Computed values

a-In2O3 containing one V_O, independent structural model 3 with 180 atoms
functional: DD-PBE0 + transition-state theory with r2SCAN prefactors
remark: a learned potential made the glass; not checked against measurements
log D (base 10, D in cm²/s) for the +2 charge state at 100 °C: -17.3
log D (base 10, D in cm²/s) for the +2 charge state at 200 °C: -14.1
log D (base 10, D in cm²/s) for the +2 charge state at 300 °C: -12.0
log D (base 10, D in cm²/s) for the +2 charge state at 400 °C: -10.5

bare Cu(111), F atom (bonded to C) of intact adsorbed CF, coverage 1.14 per nm²
functional: r2SCAN ΔSCF on r2SCAN+rVV10 geometries
remark: its lab check passed, but had no case like this
F 1s core-level binding energy relative to E_F (calibrated against one experimental peak): 685.89 eV

cyclo[CH2CH2CH2CHCH]/TiSi(210) (Si termination, b < c < a)
functional: r2SCAN+rVV10//rev-vdW-DF2
remark: the same calculation in rev-vdW-DF2 missed its lab check on binding energies
Gibbs adsorption energy within the harmonic approximation at 200 °C and 10 Pa: 0.38 eV
Gibbs adsorption energy within the harmonic approximation at 300 °C and 10 Pa: 0.63 eV
Gibbs adsorption energy within the harmonic approximation at 400 °C and 10 Pa: 0.88 eV

amorphous phase of In-Ga-Zn-O with 1:3:6 cation stoichiometry, Ga atom (with a share of the trapped electrons; neighbours O at 1.83, 1.83 and 1.93 Å; nearest metal Zn at 2.64 Å; 1.58 Å from the defect) at an O vacancy (charge 0; the missing O was bonded to 1 Ga and 3 Zn; nearest metals Ga at 1.6 Å, Zn at 1.6 Å, Zn at 1.9 Å, Zn at 2.5 Å and Zn at 3.3 Å)
functional: DFT (r2SCAN)
remark: a learned potential made the glass
gain ΔN_s in sphere-integrated s-state occupation, referenced to the same atom in the defect-free system: 0.06

gaseous W(NtBu)(NMe2), name: (tert-butylimido)(dimethylamido)tungsten
functional: ωB97M-V//ωB97X-D3(BJ)
remark: a ground state's spin is unsure
spin degeneracy of the electronic ground state: 4

breaking of the Si-Ge bond in a cluster model of SiGe, SiH2(GeH3)-GeH3, on reaction with H2F3⁻ in the aqueous phase, with 3 extra explicit water molecules and 1 M etchant, via an associative route
functional: LC-ωPBE-D3(BJ)/SMD//B3LYP-D4
remark: this method missed its lab check; ωB97M-V's barriers for Ge and SiGe are far above those from measured etch rates
free energy of activation ΔG_act (25 °C, max. rise from reactants or any prior minimum): 112.2 kJ mol⁻¹
base-10 logarithm of the per-bond Eyring rate in s⁻¹ at 25 °C and an etchant concentration of 1 mol L⁻¹: -6.9

amorphous indium gallium oxide with an atomic In:Ga ratio of 1:5, In atom (bonded to 5 O at 2.08 to 2.26 Å), quenched structure 2, no defects
functional: HSE06 on r2SCAN geometries
remark: such values missed their lab check, which had only other elements; a learned potential made the glass
quadrupole coupling constant C_Q of ¹¹⁵In: 246 MHz

baddeleyite-type hafnia, diffusion of interstitial hydrogen, path: the lowest for long-range travel within one plane, charge +1
functional: hybrid DFT (HSE06)
remark: a rival form or path lies close; not checked against measurements
migration volume (positive if pressure raises the barrier): 1.1 Å^3
strain derivative of the migration barrier for biaxial strain in the (001) plane (tensile positive): -2 meV/%
change in migration barrier per unit tensile strain, uniaxial stress along [100]: 5 meV/%

transition state of the gas-phase reaction HfCpCl3 + Si(OH)(CH3)(OSiH3)2 → Hf(OSi(CH3)(OSiH3)2)CpCl2 + HCl, singlet path; second reactant: a molecular model of a silanol beside a methyl; surface modeled: a low-k organosilicate
functional: ωB97X-D3(BJ)
modulus of the imaginary frequency ω‡: 262 cm^-1
sum of Hirshfeld charges on the atoms of the first reactant: 0.15 e

amorphous Hf2Si2O5N2, reaction Si-N + H2O → Si-OH + H-N of one molecule with one Si-N bond, at one 1.69 Å bond picked as typical, with the attacked Si bonded to 3 O and 1 N, and the leaving N to 2 Si and 1 Hf at angles of 121° and 139° to the bond
functional: rev-vdW-DF2 on r2SCAN+rVV10 geometries
remark: barely checked against measurements; a learned potential made the glass; other bonds change too; probably about 0.2 eV too low, to judge by coupled cluster on molecules; the search is unsure in glasses with a metal; includes the molecule's move from another atom, where it may react more easily; the attacked bond doesn't fully break
E_act with respect to the molecule's most favorable state next to the bond: 2.19 eV

amorphous InGaZnO4 of low density (5.53 g/cm³), Ga atom (bonded to 4 O; 3.51 Å from the defect) at interstitial H (charge -1; as H on metal; nearest metals In at 1.8 Å, In at 2.3 Å, Ga at 3.2 Å, Zn at 3.5 Å and Ga at 3.5 Å)
functional: DFT (r2SCAN)
remark: such values missed their lab check; a learned potential made the glass; usually not the lowest form at this charge
quadrupole interaction constant C_Q of the ⁷¹Ga nucleus: 14.4 MHz
EFG asymmetry parameter η: 0.69

nickel replacing one silicon atom in the topmost atomic plane of the cobalt/silicon-terminated (100) surface of CoSi
functional: r2SCAN+rVV10 on rescaled rev-vdW-DF2 geometries
remark: the same calculation in rev-vdW-DF2 missed its lab check on pure metals; the slab may have a lower magnetic state; the clean slab may be magnetic; magnetic, but relaxed without spin
formation energy of substitutional Ni with respect to elemental solid Si and ferromagnetic bulk Ni: 1.98 eV

N dangling bond bonded to two Si, close to the interface of Si3N4 on polar Al0.25Ga0.75N faces, 2.7 Å into the amorphous Si3N4 from interface 1, the metal face, (0001), of Al0.25Ga0.75N against Si3N4, total charge 0, reaction: N• + H2 → N-H + H
functional: r2SCAN+rVV10
remark: one path at one site in one model; the released atom ends up bonded, not free; not checked against measurements
activation energy of the forward reaction: 0.19 eV
reverse energy barrier: 1.66 eV
total-energy change from initial to final state: -1.47 eV

alpha-aluminum oxide (R-3c), substitutional nitrogen on the oxygen site, charge +2, spin 1/2, about C1 symmetry, nucleus: O with 1 N at 1.44 Å and 3 Al at 1.86 to 2.15 Å, 1.44 Å from the atom with the most spin
functional: PBEsol on HSE06 geometries
¹⁷O isotropic hyperfine coupling constant: -2.09 MHz
¹⁷O anisotropic HFCC A_aniso (A∥ = A_iso + 2A_aniso): -13.0 MHz
¹⁷O C_Q: -12.4 MHz
spin density integrated over the atom's Voronoi cell: 0.064 electrons

pristine TiN(100), reaction MoO2Br2 → MoO2Br* + Br* at a full inhibitor layer of butanethiol (bound by BuSH → C4H9S* + ½ H2; 5.6 per nm²), less one molecule per cell,, 1.78 nm² supercell, gas pressure 10 Pa
functional: transition-state theory on rev-vdW-DF2//r2SCAN+rVV10
remark: not checked against measurements; from a constrained structure, not a true saddle; its electronic state is in doubt; the inhibitors move aside, over an unknown barrier; the reference layer relaxed to a lower form; the top may be a constrained point on the way into the layer; with estimated vibrations
log10 of the rate constant from the adsorbed state in s⁻¹ at 400 °C: 7.5

reaction CoF(OH)(g) → Co(OH)(g) + F(g)
functional: PBE0-D3(BJ)//ωB97X-D3(BJ)
remark: not checked against measurements
bond dissociation energy D_0: 5.27 eV